Calculated properties

[HSE06+SOC] interface of Sn0.0625Ge0.9375 with Si, coherently strained to (001)-oriented Si0.78125Ge0.21875: electron barrier from the first layer into the second = -0.491 eV, hole barrier from the first layer into the second = 1.08 eV, computed first layer's gap = 0.387 eV, computed second layer's gap = 0.979 eV
[PBEsol] Co6WTa (space group P-6m2, No. 187): volume = 11.3 Å³/atom
[r²SCAN with HSE06 band edges] Er deposited on Si(110) (remark: 4f levels left out): electron barrier = 0.433 eV, hole barrier = 0.686 eV [lab value: Er on Si: Schottky barrier for electrons = 0.33 eV (lightly doped n-type, diode saturation current), Schottky barrier for holes = 0.68 eV (p-type Si)]
[r²SCAN+rVV10] Cu3Au-type NbIr3(110) grown on tetragonal SnO2(110): shortest distance across = 2.08 Å, interface dipole = -1.62 eV
[r2SCAN] GaW2Zr4B10 (space group P-6m2, No. 187): bulk modulus = 242 GPa
[r²SCAN+rVV10] P-3m1 SiTe2(01-11) on F-43m AlSb(110): shortest distance across = 2.68 Å, interface dipole = 0.214 eV
[HSE06+SOC] interface of Ga0.625Al0.375N with Ga0.625In0.375N, coherently strained to (0001)-oriented In0.125Ga0.875N (remark: this method failed a lab check: barrier for holes): hole barrier from the first layer into the second = -0.491 eV
[r²SCAN+rVV10] face-centered cubic Pt(111) grown on cubic GaSb(111)B, fit 4 (remark: this method failed a lab check: work of separation): work of separation = 3.21 J/m²
[r²SCAN+rVV10] cubic Ir(100) grown on PbFCl-type LaSF(001): shortest distance across = 2.31 Å, interface dipole = 1.08 eV
[r²SCAN+rVV10] tetragonal FePt(001) grown on orthorhombic CaZrO3(100): shortest distance across = 1.95 Å, interface dipole = 1.29 eV
[r2SCAN] ZnMnO2 (space group Pmc21): bulk modulus = 131 GPa
[r²SCAN+rVV10] cubic SrO(100) grown on orthorhombic Cd2GeAs4(001): work of separation = 0.355 J/m², shortest distance across = 3.39 Å, interface dipole = -0.638 eV
[r²SCAN+rVV10] hexagonal Tb(0001) grown on L12 TmIn3(100), fit 3: work of separation = 2.67 J/m², shortest distance across = 3.11 Å, contact potential = -0.962 eV
[r²SCAN+rVV10] rutile-type RuO2(101) grown on hexagonal V2AlC(0001): work of separation = 5.14 J/m², shortest distance across = 1.77 Å, contact potential = 0.425 eV
[r²SCAN+rVV10] Pm-3n V3Sn(111) on F-43m BeS(111)A, fit 4: shortest distance across = 2.24 Å, interface dipole = -1.21 eV
[r²SCAN+rVV10] RuAl(110)/polar orthorhombic hafnia-structured ZrO2(110) interface: spacing = 1.80 Å